Calculated properties

When chalcopyrite-type CuPN2 is calculated with TASK, the theoretical TASK band gap indirectness (E_dir − Eg) is 0.23 eV.
When GeSi4Se6 in F-43m is calculated with TASK, the theoretical TASK band gap indirectness (E_dir − Eg) is 0.00 eV.
When orthorhombic ZnSnO2 in Cmc21, orthorhombic is calculated with TASK, the theoretical TASK band gap indirectness (E_dir − Eg) is 0.39 eV.
We ran TASK on orthorhombic BaZn2O3 in Immm, orthorhombic and found that its theoretical TASK band gap indirectness (E_dir − Eg) is 0.57 eV.
When In3AsS3 in Cm is calculated with TASK, the theoretical TASK band gap indirectness (E_dir − Eg) is 0.08 eV.
When monoclinic InGa2Se4 in Cc, monoclinic is calculated with TASK, the theoretical TASK band gap indirectness (E_dir − Eg) is 0.04 eV.
We ran TASK on RaAg2GeO4 in I222 and found that its theoretical TASK band gap indirectness (E_dir − Eg) is 1.01 eV.
When Ca2GaAlO5 in Ima2 is calculated with TASK, the theoretical TASK band gap indirectness (E_dir − Eg) is 0.00 eV.
When rhombohedral ordered MgSe0.75S0.25 in R-3m, rhombohedral is calculated with TASK, the theoretical TASK band gap indirectness (E_dir − Eg) is 0.75 eV.
When monoclinic LuScBr4Cl2 in C2/m, monoclinic is calculated with TASK, the theoretical TASK band gap indirectness (E_dir − Eg) is 0.00 eV.
We ran TASK on trigonal Mg2SnAs2 in P-3m1, trigonal and found that its theoretical TASK band gap indirectness (E_dir − Eg) is 0.00 eV.
We ran TASK on monoclinic PtSnS4 in P2/m, monoclinic and found that its theoretical TASK band gap indirectness (E_dir − Eg) is 0.35 eV.
We ran TASK on orthorhombic Mg2TaN3 in Cmc21, orthorhombic and found that its theoretical TASK band gap indirectness (E_dir − Eg) is 0.15 eV.
When tetragonal Zn2TiGeN4 in I-4, tetragonal is calculated with TASK, the theoretical TASK band gap indirectness (E_dir − Eg) is 0.35 eV.
We ran TASK on orthorhombic ordered Mg0.5Zn0.5O in Pmc21, orthorhombic and found that its theoretical TASK band gap indirectness (E_dir − Eg) is 0.00 eV.
When ZnBe5O6 in P31m is calculated with TASK, the theoretical TASK band gap indirectness (E_dir − Eg) is 0.06 eV.
When zinc-blende gallium nitride in F-43m, cubic is calculated with TASK, the theoretical TASK band gap indirectness (E_dir − Eg) is 0.00 eV.
We ran TASK on hexagonal HfSnC6 in P63mc, hexagonal and found that its theoretical TASK band gap indirectness (E_dir − Eg) is 0.14 eV.
When half-Heusler ZrCoAs is calculated with TASK, the theoretical TASK band gap indirectness (E_dir − Eg) is 0.82 eV.
We ran TASK on cubic BaAu6O4 in Fm-3m, cubic and found that its theoretical TASK band gap indirectness (E_dir − Eg) is 0.01 eV.
We ran TASK on rhombohedral CoAlSe3 in R3m, rhombohedral and found that its theoretical TASK band gap indirectness (E_dir − Eg) is 0.13 eV.
When Zn3MoO6 in R3 is calculated with TASK, the theoretical TASK band gap indirectness (E_dir − Eg) is 0.01 eV.
We ran TASK on tetragonal Li2MgHgP2 in I-42d, tetragonal and found that its theoretical TASK band gap indirectness (E_dir − Eg) is 0.00 eV.
When orthorhombic MgGe2B12 in Pnma, orthorhombic is calculated with TASK, the theoretical TASK band gap indirectness (E_dir − Eg) is 0.11 eV.
When InAlP2 in P-42c is calculated with TASK, the theoretical TASK band gap indirectness (E_dir − Eg) is 0.00 eV.
We ran TASK on tetragonal ordered Cd0.2Zn0.8O in I-4, tetragonal and found that its theoretical TASK band gap indirectness (E_dir − Eg) is 0.00 eV.
We ran TASK on rhombohedral Li2Ti2O3 in R-3m, rhombohedral and found that its theoretical TASK band gap indirectness (E_dir − Eg) is 0.00 eV.
We ran TASK on tetragonal rutile tin dioxide and found that its theoretical TASK band gap indirectness (E_dir − Eg) is 0.00 eV.
We ran TASK on Hf3O2S4 in C2/m and found that its theoretical TASK band gap indirectness (E_dir − Eg) is 0.00 eV.
When tetragonal AgAlGeSe4 in I-4, tetragonal is calculated with TASK, the theoretical TASK band gap indirectness (E_dir − Eg) is 0.30 eV.
When monoclinic CdSn2TeO8 in C2/c, monoclinic is calculated with TASK, the theoretical TASK band gap indirectness (E_dir − Eg) is 0.00 eV.
We ran TASK on rhombohedral Ca6La6ScGa6Al6Hf6SbO48 in R-3, rhombohedral and found that its theoretical TASK band gap indirectness (E_dir − Eg) is 0.07 eV.